First-principles data

When Ni_5/α-cristobalite SiO₂(101) with 4.9 single Si–OH groups per nm² (lowest-energy isomer identified, without surface reaction) is calculated with rev-vdW-DF2 (remark: the same calculation in r2SCAN+rVV10 missed its lab check; may include a change of the surface itself; rests on an intact structure that is metastable against reacting with the surface; the program warned about an electronic state; a cluster changed between flat and heaped in this method), the average energy per atom needed to remove all atoms of the cluster from the surface to vacuum as free atoms is 2.72 eV.
When In on Si's site next to interstitial H in diamond cubic Si in Fd-3m (charge 0, C1 but nearly Cs symmetry, local vibrational mode: the highest of 2, mainly a stretch of Si-H) is calculated with PBEsol at r2SCAN's lattice (remark: rough, as the stretch pulls hard on its neighbours), the harmonic wavenumber for a supercell of 64 lattice sites with single-k-point sampling is 2049 cm^-1.